Simulation summary

Calculations on a Cl atom (in Cl2HHfO; bonded to Hf; one of 2 alike) of the adsorbed product of the step O-HfCl3* + H2O → O-HfCl2(OH)* + HCl (earlier: HfCl4 binds at O-H and loses Cl as HCl) on hydroxyl-covered monoclinic HfO2(001) with a bridging OH density of 7.6 × 10¹⁴ cm⁻² (coverage 0.95 per nm²) with PBEsol ΔSCF on r2SCAN+rVV10 geometries (remark: not checked against measurements; the product may have lower forms) yield a Cl 2p3/2 core-level shift (CLS) from the line of Cl bound to Hf in gas-phase HfCl4 of -2.73 eV.
Calculations on a Cl atom (bonded to Hf; one of 2 alike) of intact adsorbed HfCl4 on bare Si0.5Ge0.5(100), with buckled dimers (p(2×2)) (coverage 0.82 per nm²) with HSE06 ΔSCF on r2SCAN+rVV10 geometries (remark: not checked against measurements; one random arrangement of the alloy; less sure, as electrons probably drifted into a level that the hole pulls down) yield a Cl 2p3/2 core-level shift (CLS) from the line of Cl bound to Hf in gas-phase HfCl4 of -2.44 eV.
With r2SCAN ΔSCF on r2SCAN+rVV10 geometries, we obtain for a Cl atom (in Cl4Hf; bonded to Hf, and to Ga of the surface; accepting an H bond from N) of reacted HfCl4 (turned into Cl4FHf (with F from the slab, on F and Ga)) on GaN(10-10), with one F on each top Ga and one H on each top N (coverage 1.01 per nm²) (remark: not checked against measurements; other products may be lower) a Cl 2p3/2 core-level shift (CLS) from the line of Cl bound to Hf in gas-phase HfCl4 of -0.77 eV, an initial-state component of the Cl 2p3/2 binding energy shift with respect to Cl bound to Hf in gaseous HfCl4 of 0.67 eV and an electronic relaxation part of the chlorine 2p3/2 XPS shift, referenced to Cl attached to Hf in HfCl4 vapour of -1.44 eV.
Calculations on a Cl atom (bonded to Ta; Cl-Ta 2.26 Å) of intact adsorbed TaCl5 on α-cristobalite SiO2(101) with 2.4 OSiMe3 and 2.4 OH per nm² (coverage 0.61 per nm²) with HSE06 ΔSCF on r2SCAN+rVV10 geometries (remark: not checked against measurements; one of several forms of this termination) yield a Cl 2p3/2 CLS relative to gas-phase TaCl5 (Cl bonded to Ta, averaged over 5 atoms) of -1.30 eV.
With HSE06 ΔSCF on r2SCAN+rVV10 geometries, we obtain for a Cl atom (bonded to Ta, and to Zr of the surface) of intact adsorbed TaCl5 on hydroxyl-covered monoclinic ZrO2(-111) with a bridging OH density of 4.5 × 10¹⁴ cm⁻² (coverage 0.75 per nm²) (remark: not checked against measurements; a bond of the surface opens) a Cl 2p3/2 CLS relative to gas-phase TaCl5 (Cl bonded to Ta, averaged over 5 atoms) of -2.55 eV.